Calculated properties

At the r²SCAN level, the neutral Ni vacancy in Ni$_4$AuGa$_3$ [P4/mmm, #123] (32-atom host supercell) shows a density of electronic states g(E) within roughly 0.4 eV on either side of the Fermi level of 0.469 states/eV per atom.